Calculated properties

Calculations on B at a vacancy trap on the Mo sublattice of Mo₂C (space group Pbcn) (B coordinated by 1 C and 4 Mo) with r2SCAN meta-GGA yield a shortest boron-carbon distance of 1.74 Å, a shortest boron-molybdenum distance of 2.15 Å and a d(B–V_Mo) with the vacancy at the nearest ideal Mo site of 1.61 Å.